DFT results

* MgN₄Si₂Zn (P2₁), -3% uniaxial strain along [001]: PBE first-shell Si bond distance (max.) 1.772 Å, mean ε_trans 0.826 %
* alpha-ZrSi (Pnma), -1.6% biaxial strain in the (001) plane: PBEsol first-shell Si bond distance (max.) 2.884 Å, strain perpendicular to the (001) plane 0.826 %
* CoNiSi₂ (Pmn2₁), +3% biaxial strain in the (100) plane: PBEsol first-shell Si bond distance (max.) 2.599 Å, strain perpendicular to the (100) plane -5.080 %
* SiO₂ (silica) (Ama2): PBEsol first-shell Si bond distance (max.) 1.622 Å